Calculated properties

* ZrSc3As2 (space group P-4m2), with the lattice vectors of Sc3ZrSb2: DFT (r2SCAN) nearest-neighbor distance averaged over all atoms 2.949 angstrom, ⟨d⟩ from the As site to its 9 NNs 3.018 angstrom
* AgK2Cs3Sb2 (space group R-3m): r2SCAN+D4 formation energy from the elements -0.53 eV/atom
* CrV7 (space group I4/mmm), +3% (001) biaxial strain, out-of-plane dimension fixed: PET-MAD-S 1.6 (machine-learned potential) (remark: without LO-TO splitting) highest phonon wavenumber at q = 0 (without LO–TO splitting) 246 cm⁻¹
* AsInO3 (space group Pna21): DFT (PBEsol) lowest zone-center optical phonon frequency (negative if imaginary) 66.11 cm⁻¹, one-third of the trace of the high-frequency dielectric tensor 5.159, orientationally averaged refractive index in the long-wavelength limit 2.271
* BeMgGe2P4 (space group I-4), +2% (110) biaxial strain, out-of-plane dimension fixed: DFT (PBEsol) lowest zone-center optical phonon frequency (negative if imaginary) 115.2 cm⁻¹
* Ga2Cu2O5 (space group R3m): hybrid DFT (HSE06) net spin moment 0.22 μB/atom
* AlTlS2 (space group I-4m2): DFT (PBEsol) formation energy from the elements -0.81 eV/atom
* CdNaP (space group P4/nmm): DFT (PBEsol) (remark: doubtful: the gap is so narrow that the bands may be inverted) conduction-band effective mass 0.04 m_e
* AgInSnO4 (space group I-4): DFT (PBEsol) (remark: doubtful: the gap is so narrow that the bands may be crossed or inverted) calculated VBM–CBM gap 0.07 eV
* AlN, sheared by +3% between the [1-100] and [11-20] axes: HSE06+BSE n(589 nm) with excitonic effects 2.212; vs observed: unstrained AlN (P63mc): refractive index 2.19 (at 589 nm)
* 2H-SnS2: DFT-LDA (remark: doubtful: it relaxed to a cell whose proportions differ from the given one's by over 8%) V/N 21.6 Å^3/atom
* ZrSrN2 (space group R-3m), +3.6% (0001) biaxial strain, out-of-plane dimension fixed: DFT (r2SCAN) E_strained − E_unstrained 44.14 meV/atom, average in-plane normal stress (+ tensile, − compressive) 12.68 GPa
* VMoSe4 (space group P-6m2): mBEEF largest single-site spin moment (m_max) 1.287 μB
* ordered MgZn0.75Cd0.25In (space group P-43m): optB88-vdW (remark: doubtful: it includes the strain energy of another functional's geometry) E_mix (ref. MgZnIn and MgCdIn, both F-43m) 1.689 meV/atom
* LN-type SnZnO3: HSE06+BSE n(589 nm) with excitonic effects 2.124
* AgBa2As (space group Fm-3m): PBE0 calculated Eg^dir 1.386 eV
* Ag2ScNaCl6 (space group R3), +1.5% (0001) biaxial strain: DFT (PBEsol) (remark: without LO-TO splitting) highest phonon wavenumber at q = 0 (without LO–TO splitting) 279 cm⁻¹
* ordered PdAl1.75In0.25 (space group P-43m): PET-OMAD-S (machine-learned potential) formation energy from the elements -0.56 eV/atom
* InBa2O3F (space group P4/nmm): DFT (r2SCAN) cell parameter a 4.178 angstrom, length of lattice vector c 13.92 angstrom, mass density 6.238 g/cm³, nearest-neighbor distance averaged over all atoms 2.340 angstrom, minimum first-shell distance around F 2.675 angstrom, d_max from F to its first coordination shell 3.123 angstrom
* Al2Ir2LaB (space group P4/mmm): MACE-MPA-0 (machine-learned potential) modulus of rigidity (Hill average) 64.58 GPa, VRH-averaged elastic modulus E 166.5 GPa, C11 300.1 GPa, C12 84.68 GPa, C13 72.69 GPa, C33 170.2 GPa
* Ag2GaAlO4 (space group Pmma): PET-OMAD-S (machine-learned potential) (remark: without LO-TO splitting) highest phonon wavenumber at q = 0 (without LO–TO splitting) 710 cm⁻¹
* ZnBa2SeO6 (space group Fm-3m), +2.4% (001) biaxial strain, out-of-plane dimension fixed: hybrid DFT (HSE06) calculated Eg^dir 1.130 eV, E_strained − E_unstrained 10.50 meV/atom, average in-plane normal stress (+ tensile, − compressive) 5.417 GPa
* PdNi3Pt4Si4 (space group I-42m): WC (remark: doubtful: it includes the strain energy of another functional's geometry) E_mix (ref. PtNiSi and PtPdSi, both P4/nmm) 13.72 meV/atom
* RhPtZnCd (space group Pmmm): MS0 D(E) averaged from about 0.2 eV below to about 0.2 eV above EF 0.282 states/eV per atom
* Ti2Se3 (space group R-3c): hybrid DFT (HSE06) (remark: doubtful) calculated VBM–CBM gap 0.89 eV
* ordered Si0.5Ge0.5 (space group P63mc): DD-PBE0 calculated Eg^dir 1.141 eV
* TlNaSSe (space group I212121): r2SCAN+D3(BJ)-ATM+SOC (remark: doubtful: it includes the strain energy of another functional's geometry) formation energy from the elements -0.70 eV/atom
* CaC2 (space group P42/mnm): hybrid DFT (HSE06) (remark: doubtful: it includes the strain energy of another functional's geometry) formation energy from the elements -0.01 eV/atom; vs observed: CaC2 (I4/mmm): formation enthalpy -59.1 kJ/mol, or -0.204 eV/atom (298 K)
* ordered Hg0.5Zn0.5Se (space group Pna21): MACE-MPA-0 (machine-learned potential) bulk modulus B 48 GPa
* Y2ZnFe3 (space group R-3m): rVV10 calculated VBM–CBM gap 0.00 eV
* ordered Mg0.4Cd0.2Hg0.2Zn0.2Te (space group Cm): DFT (PBEsol) mass density 5.431 g/cm³, nearest-neighbor distance averaged over all atoms 2.729 angstrom, cell parameter a 14.95 angstrom, b 4.515 angstrom, length of lattice vector c 11.07 angstrom, angle between the a and c axes of the conventional cell 119.4 degrees
* Ag2BaSiS4 (space group I222): DFT (PBEsol) conduction-band effective mass 0.26 m_e